DFT results

Crystal, Space group, Case, Functional, Average volume per atom [Å^3/atom]
In6As4SbP, P3m1, 1 + 1 superlattice, GGA-PBEsol, 29